CCSD(T)//ωB97X-D3(BJ) run on gaseous RhBr, name: rhodium monobromide (remark: not checked against measurements; spin-contaminated) finished: VEA = 1.57 eV, adiabatic electron affinity EA_ad = 1.64 eV, anion vertical detachment energy = 1.64 eV
r2SCAN-D4//ωB97X-D3(BJ) run on gaseous Cu(O2CH)2, name: bis(formato)copper (remark: not checked against measurements; the double hybrid and the other functionals disagree) finished: VEA = 1.28 eV, AEA with rearrangement upon electron attachment = 2.59 eV, VDE (rearranged anion) = 3.88 eV
ωB97M-V//ωB97X-D3(BJ) run on gaseous CH2=CF, name: 1-fluorovinyl radical (remark: not checked against measurements) finished: VEA = 0.83 eV, anion vertical detachment energy = 2.26 eV
ωB97M-V//ωB97X-D3(BJ) run on gaseous Pt(PF3), name: (trifluorophosphine)platinum (remark: not checked against measurements) finished: VEA = 0.98 eV, adiabatic electron affinity EA_ad = 1.19 eV, anion vertical detachment energy = 1.34 eV
CCSD(T)//ωB97X-D3(BJ) run on gaseous Si(SiH3)F, name: fluoro(silyl)silicon (remark: not checked against measurements) finished: VEA = 1.11 eV, adiabatic electron affinity EA_ad = 1.28 eV, anion vertical detachment energy = 1.44 eV
ωB97M-V//ωB97X-D3(BJ) run on gaseous ScI2(OH), name: hydroxodiiodoscandium (remark: not checked against measurements; probably a little low, as the bonds to iodine come out too short) finished: VEA = 1.33 eV, anion vertical detachment energy = 1.81 eV
r2SCAN-D4//ωB97X-D3(BJ) run on gaseous SiFClI2, name: chlorofluorodiiodosilane (remark: not checked against measurements) finished: VEA = 0.25 eV, adiabatic electron affinity EA_ad = 1.62 eV, anion vertical detachment energy = 2.78 eV
PBE0-D3(BJ)//ωB97X-D3(BJ) run on gaseous [CuI]2, name: copper monoiodide dimer (remark: not checked against measurements; probably a little low, as the bonds to iodine come out too short) finished: VEA = 0.71 eV, VDE (rearranged anion) = 2.30 eV
B2GP-PLYP-D3(BJ)//ωB97X-D3(BJ) run on gaseous RuF2(NH2), name: amidodifluororuthenium (remark: not checked against measurements; a ground state's spin is unsure) finished: VEA = 1.40 eV, adiabatic electron affinity EA_ad = 2.00 eV
CCSD(T)//ωB97X-D3(BJ) run on gaseous Ir(CO)(CNMe), name: carbonyl(methyl isocyanide)iridium (remark: not checked against measurements; includes a large, rough spin-orbit shift) finished: VEA = 0.65 eV
PBE0-D3(BJ)//ωB97X-D3(BJ) run on gaseous RuO2I, name: iododioxoruthenium (remark: not checked against measurements; probably a little low, as the bonds to iodine come out too short) finished: VEA = 3.11 eV, anion vertical detachment energy = 3.41 eV
r2SCAN-D4//ωB97X-D3(BJ) run on gaseous PdF3, name: palladium trifluoride (remark: not checked against measurements) finished: VEA = 3.71 eV, adiabatic electron affinity EA_ad = 4.14 eV, anion vertical detachment energy = 4.36 eV
B2GP-PLYP-D3(BJ)//ωB97X-D3(BJ) run on gaseous RuI2, name: ruthenium diiodide (remark: not checked against measurements; probably a little low, as the bonds to iodine come out too short) finished: VEA = 2.90 eV, anion vertical detachment energy = 2.99 eV
B2GP-PLYP-D3(BJ)//ωB97X-D3(BJ) run on gaseous AuI, name: gold monoiodide (remark: not checked against measurements; probably a little low, as the bonds to iodine come out too short) finished: VEA = 1.92 eV, anion vertical detachment energy = 2.17 eV
B2GP-PLYP-D3(BJ)//ωB97X-D3(BJ) run on gaseous MoCl(NH2), name: amidochloromolybdenum (remark: not checked against measurements; spin-contaminated) finished: VEA = 0.74 eV
ωB97M-V//ωB97X-D3(BJ) run on gaseous GeOI, name: iodooxogermanium (remark: not checked against measurements; probably a little low, as the bonds to iodine come out too short) finished: VEA = 3.08 eV, anion vertical detachment energy = 3.70 eV